ordered Cd0.5Zn0.5S (No. 156) by RPBE → computed bandgap energy 1.59 eV
Ba2SeSO6 (No. 6) by GGA-PBEsol → polycrystalline longitudinal elastic wave velocity v_l 4.280 km/s, S-wave velocity of the polycrystalline material 2.378 km/s, Debye characteristic temperature from elastic data 310.0 K
KCaCO3F (P-6m2), (11-20) surface, 7.7 Å film by HSE → computed bandgap energy 5.37 eV
Ta3NbSe8 (P-6m2), neutral Se vacancy (site 4 of 4), 36-atom cell, from the pure elements by PBE+D3(BJ) → formation enthalpy 2.85 eV
trigonal Se (P3221), Bi substituting for Se, 5.56% Bi by r2SCAN+D3(BJ) → cell parameter a 4.282 angstrom, unit-cell parameter c 5.130 angstrom, average nearest-neighbor distance at the 2-coordinate dopant site 2.723 angstrom, atomic volume change ΔΩ/Ω_0 -0.703 %
CsKAgInCl6 (No. 216) by GGA-PBEsol → formation energy -1.40 eV per atom
NbWSe2Te2 (No. 187), Sb_W defect, 1 out of 4 by PBE+D3(BJ) → ΔE_sub 2.74 eV
Pt3Te3SeS2 (R3) by GGA-PBEsol → calculated density 9.845 g/cm³, mean nearest-neighbor separation 2.541 angstrom, cell parameter a 6.675 angstrom, unit-cell parameter c 14.57 angstrom, mean separation ⟨d⟩ between selenium and its 3 closest neighbors 2.576 angstrom, mean separation ⟨d⟩ between tellurium and its 3 closest neighbors 2.631 angstrom
MnFeNi6 (No. 225), Ni_Fe^{0} defect, relative to the pure elements, supercell of 32 atoms by GGA-PBEsol → formation enthalpy 0.64 eV
ZrSeTe (No. 156) by rev-vdW-DF2 → electronic density of states near the Fermi level (within about 0.4 eV) 0.274 states/eV per atom
Mo2Co2NiSi4 (No. 156), (11-20) facet, thickness t = 3.7 Å by PET-OMat-S (machine-learned potential) → surface energy per unit area 1.73 J/m2
TiSnO4 (No. 119), (100) facet, thickness t = 7.7 Å by GGA-PBE → IP 7.10 eV
NbSiC2 (No. 156), P_C defect (site 1 of 6), 1 out of 18 by GGA-PBE → ΔE_sub 0.08 eV
Hf2Ta3C5 (C2/m), neutral Ta vacancy (site 2 of 2), 30-atom cell, from the pure elements by GGA-PBE (remark: doubtful: it includes the strain energy of another functional's geometry) → formation enthalpy 5.31 eV
hcp Sc (P63/mmc), (0001) surface, 5.1 Å film by rSCAN → electronic density of states near the Fermi level (within about 0.2 eV) 2.576 states/eV per atom
cadmium metagermanate (CdGeO3) (No. 167), (11-20) facet, thickness t = 10.6 Å by LAK (remark: doubtful: the cells may differ in a second way, such as a distortion that only some of them made, so their differences needn't come from the stated change) → computed minimum direct band gap 1.755 eV
MoSn3S8 (R-3m), Sb substituting for Sn, 1 in 6 by PET-OMat-S (machine-learned potential) → ΔE_sub 0.34 eV
AlCu (No. 187), (11-20) facet, thickness t = 5.6 Å by GGA-PBEsol (remark: doubtful: it includes the strain energy of another functional's geometry) → surface energy per unit area 1.30 J/m2
Zr3CuPd3Si2 (No. 189) by SevenNet-l3i5 (machine-learned potential) → elastic tensor component C44 59.42 GPa, highest zone-center phonon frequency of the computed cell 322.7 cm-1, ΔE_mix vs. P31m Zr3Cu4Si2 and P31m Zr3Pd4Si2 -50.42 meV atom⁻¹
Ag2AlGaTe4 (No. 82) by PET-OMAD-S (machine-learned potential) → S-wave velocity of the polycrystalline material 1.713 km/s, Debye characteristic temperature from elastic data 184.2 K
ZrTiSi4 (Amm2), (010) surface, 7.1 Å film by optB88-vdW (remark: doubtful: it includes the strain energy of another functional's geometry) → surface energy per unit area 2.00 J/m2
wurtzite CdTe (P63mc) by SCAN (remark: doubtful: it includes the strain energy of another functional's geometry) → formation energy -0.48 eV per atom [experiment: CdTe (zincblende, F-43m): formation enthalpy -22.1 kcal/mol]
LiAg2Ge, (110) surface slab, ca. 9 Å thick, outermost silver exchanged for indium by SCAN → electronic density of states near the Fermi level (within about 0.2 eV) 0.249 states/eV per atom
FeSb2 (Pnnm), Sn substituting for Sb, 6.25% Sn by GGA-PBEsol → electronic density of states near the Fermi level (within about 0.4 eV) 0.775 states/eV per atom